{"compound": "CN₂O₃Ti₁₂", "space_group": "Cmm2", "system": "under an applied pressure of 10 GPa", "method": "r²SCAN+rVV10", "near-Fermi-level density of states (DOS, window half-width ≈ 0.4 eV) [states/eV per atom]": 0.481}
{"compound": "AsSe", "space_group": "P2₁/c", "system": "-1% [010] uniaxial strain", "method": "rev-vdW-DF2", "calculated minimum vertical band gap [eV]": 1.077}
{"compound": "CoMn", "space_group": "P3m1", "method": "DFT (PBEsol)", "near-Fermi-level density of states (DOS, window half-width ≈ 0.2 eV) [states/eV per atom]": 1.442, "average band velocity magnitude at EF [10⁵ m/s]": 2.391, "near-EF spin polarization [%]": -0.49, "maximum site-projected spin moment [μ_B]": 1.173, "E_MAE (easy axis > 0) [meV atom⁻¹]": 0.024, "MAE per unit volume (positive for easy-axis anisotropy) [MJ/m³]": 0.377}
{"compound": "SrHOF", "space_group": "P63mc", "method": "DFT (LDA)", "remark": "doubtful: it relaxed to a cell whose proportions differ from the given one's by over 8%", "average electron effective mass [m_e]": 0.47}
{"compound": "CsRhSe2", "space_group": "R-3m", "method": "DFT (r2SCAN)", "average electron effective mass [m_e]": 0.33}
{"compound": "AuBiNa₂", "space_group": "Cmcm", "method": "DFT (PBEsol)", "θD from the mean sound velocity [K]": 152.2}
{"compound": "Cd₅HgS₃Te₃", "space_group": "Cm", "system": "biaxially strained by +1.6% in the (001) plane", "method": "M06-SX", "calculated minimum vertical band gap [eV]": 1.193}
{"compound": "AsInS₂", "space_group": "C2/m", "method": "DFT (r2SCAN)", "V/N [A^3/atom]": 25.5}